{"formula": "Sc3Be4Ge2", "sg": "P-3m1", "xc": "DFT (r2SCAN)", "formation energy per atom [eV per atom]": -0.5}
{"formula": "Rb2La2Ti3O10", "sg": "I4/mmm", "xc": "r²SCAN+rVV10", "formation energy per atom [eV per atom]": -3.4}